SnSi3 (space group P3m1), P substituting for Sn, 1 in 9 by PET-OMat-S (machine-learned potential) => energy of substitution -0.40 eV
HfTiN (space group Cmmm), Nb substituting for Hf, 1 in 8 by PBEsol => energy of substitution 0.53 eV
Cu4SbAs (space group P4mm), Ga substituting for As, 1 in 4 by PET-OMat-S (machine-learned potential) => energy of substitution -0.11 eV
HgZnSeTe (space group R3m), $\mathrm{Ga_{Zn}}$, 1 in 7 by PW91 (remark: doubtful: it includes the strain energy of another functional's geometry) => energy of substitution 0.40 eV
zinc-blende AlP (space group F-43m), Ga substituting for Al, 1 in 16 by PBEsol => energy of substitution 0.36 eV
SiGe (space group Pmma), $\mathrm{P_{Si}}$, 1 in 16 by PBEsol => energy of substitution 0.38 eV
Sn2Si4C5Ge (space group Cm), B substituting for Si (site 1 of 4), 1 in 12 by r2SCAN (remark: doubtful) => energy of substitution 0.56 eV
beta-HfNI, $\mathrm{Zr_{Hf}}$, 1 in 8 by r2SCAN+D3(BJ) => energy of substitution 0.04 eV